Computed values

Q: What does PBEsol give for Bi2TmO4Br (space group P4/mmm) (ε_biax = +1.5% in the (001) plane)?
A: The DOS near E_F (about ±0.2 eV) is 0.982 states/eV per atom, the spin polarization near E_F is -100 %, the highest spin magnetic moment among all atomic sites is 1.781 Bohr magnetons, the E_strained − E_unstrained is 6.877 meV/atom and the mean in-plane stress σ_∥ (positive = tensile) is 3.225 GPa.